Within LDA, substitutional bromine on the oxygen site in alpha-silver aluminium oxide (1 out of 14) (remark: doubtful: it includes the strain energy of another functional's geometry) is found to have a ΔE_sub of 5.49 eV.
Substitutional niobium on the zirconium site in ZrNiCuSi2 (I-4m2, No. 119) (1 out of 5) was studied in PBEsol, where its ΔE_sub equals 1.38 eV.
Within HSE06, Sc substituting for Y in Y2NiAs2 (P63/mmc) (1 in 12) (remark: doubtful: it includes the strain energy of another functional's geometry) is found to have a ΔE_sub of 0.50 eV.
Substitutional zirconium on the hafnium site in HfRuPdGa (I-4m2, No. 119) (1 out of 8) was studied in PBEsol, where its ΔE_sub equals 0.08 eV.
Substitutional mercury on the zinc site in barium zinc diphosphate (P-1, No. 2) (1 out of 4) was studied in r²SCAN (remark: doubtful: the cell isn't fully relaxed), where its ΔE_sub equals 2.94 eV.
Within SevenNet-l3i5 (machine-learned potential), substitutional iron on the nickel site (4-fold site) in Y2RhNi3Ga4 (C222, No. 21) (1 out of 9) is found to have a ΔE_sub of 0.68 eV.
Within r2SCAN-L, Zn substituting for Ga in InGeGaTe3 (P3m1) (1 in 4) (remark: doubtful: it includes the strain energy of another functional's geometry) is found to have a ΔE_sub of -0.03 eV.
Substitutional magnesium on the platinum site in Pt2B (P63/mmc, No. 194) (1 out of 16) was studied in MS0, where its ΔE_sub equals -1.36 eV.